Zn3TlCrO6 in R3m by PBE+U => volume 12.8 Å³ per atom
Pb2TiSnO6 in I4mm by SCAN (remark: doubtful: it includes the strain energy of another functional's geometry) => formation energy -2.11 eV per atom